We ran r²SCAN+D4 on ordered InGa0.5Al0.5S3 (#187) (remark: doubtful: it includes the strain energy of another functional's geometry) and found that its heat of formation is -0.85 eV/atom.
When the Th-Cu-Sn compound ThCu2Sn2 (#129) ((001)-plane biaxial strain: +2%, cell clamped out of plane) is calculated with PBEsol, the strain energy E_s is 10.79 meV/atom and the avg. in-plane stress (+ = tension) is 3.980 GPa.